Simulation summary

## Zr2CoNi (Amm2)
DFT-LDA results
calculated energy gap: 0.00 eV

## SeO2Cl2 (Fdd2)
HSE06+D3 results
remark: doubtful: it relaxed to a cell whose proportions differ from the given one's by over 8%
calculated energy gap: 4.30 eV